Calculated properties

ScGa2Al2N5 (scandium gallium aluminum nitride) (P-1) by WC → calculated bandgap 2.1 eV